Simulation summary

* Cu3Be2Zn in P4/mmm, tetragonal: PET-MAD corrected by r²SCAN heat of fusion per volume of the cold crystal 1.93 kJ/cm³
* Zr2Cu6P5 in R-3m, rhombohedral: PET-MAD corrected by r²SCAN heat of fusion per volume of the cold crystal 2.30 kJ/cm³